DFT results

Task: estimate the DFT (r2SCAN) result for interstitial B at the Σ3 (112)[1-10] symmetric tilt grain boundary in fluorite CoSi2 (one solute atom per 1.04 nm²) (remark: not checked against measurements; it's nearly two separate defects in one place).
Answer: segregation energy from its most stable form, which pushes one Co off its site into an interstice, in bulk CoSi2 (negative if bound) (most stable site) -0.21 eV